DFT results

| Crystal | Symmetry | Theory | Remark | Bulk modulus B [GPa] |
|---|---|---|---|---|
| CuAlSSe | Cc, no. 9 | PET-MAD-S 1.6+D3(BJ) (machine-learned potential) | - | 78 |
| Sr₂CrMoO₈ | I4̄m2, no. 119 | MACE-MPA-0 (machine-learned potential) | - | 54 |
| CdZnSc₄O₈ | F4̄3m, no. 216 | MACE-MPA-0+D3(BJ) (machine-learned potential) | - | 156 |
| InGaN₂ | P3m1, no. 156 | MACE-MPA-0 (machine-learned potential) | - | 117 |
| In₂GaN₃ | P3m1, no. 156 | PET-OMAD-S (machine-learned potential) | - | 142 |
| In4P3As | R-3m | GFN1-xTB (tight binding) | - | 97 |
| Hg₂Zn₂SSe₃ | Pm, no. 6 | SevenNet-l3i5 (machine-learned potential) | - | 50 |
| IrCoSi₂ | P4/mmm, no. 123 | PET-OMat-S (machine-learned potential) | doubtful: it relaxed to a cell whose proportions differ from the given one's by over 8% | 218 |